Calculated properties

[HSE06] Si₂=N• dangling bond with added F near the polar-face Si₃N₄/Al₀.₂₅Ga₀.₇₅N interface, amorphous Si₃N₄ on Al₀.₂₅Ga₀.₇₅N(0001̄) (N face), interface no. 2, 4.6 Å from the interface into the Si₃N₄ (remark: one site in one model; the site was built around H, so may be tight; a lower structure may be missing; a nearby site is lower; a lower state of another sort isn't counted; not checked against measurements): binding energy of F relative to an interstitial F 4.7 Å into the amorphous Si₃N₄, E_F at the Al₀.₂₅Ga₀.₇₅N midgap (positive = bound) = -0.54 eV
[HSE06] Si dangling bond with three N back-bonds plus an added F atom near the interface between Si₃N₄ and the polar faces of GaN, amorphous Si₃N₄ on GaN(0001̄) (N face), interface no. 2, 5.1 Å from the interface into the Si₃N₄ (remark: one site in one model; the site was built around H, so may be tight; a lower structure may be missing; not checked against measurements): F binding energy (positive if bound) relative to interstitial F 4.7 Å into amorphous Si₃N₄, Fermi level at the VBM of GaN = 3.90 eV, binding energy of F relative to an interstitial F 4.7 Å into the amorphous Si₃N₄, E_F at the GaN midgap (positive = bound) = 3.89 eV, binding energy of F referenced to interstitial F (4.7 Å into the amorphous Si₃N₄), Fermi energy at the CBM of GaN, positive = bound = 1.99 eV